Compound  Symmetry  System  Method  Remark  Substitutional energy [eV]
Ba3Sc2BiO9  P-3m1  Ca on the Ba site (Ca_Ba) (site 2 of 2), sublattice concentration 1/6  PET-OMat-S (machine-learned potential)  -  0.31
cubic boron arsenide  F-43m  Au on the B site (Au_B), sublattice concentration 1/27  vdW-DF-cx  doubtful: it includes the strain energy of another functional's geometry  3.60